Computed values

We ran DFT (r2SCAN) on ν-BO$_3$Sm and found that its ΔE$_f$ is -3.33 eV per atom.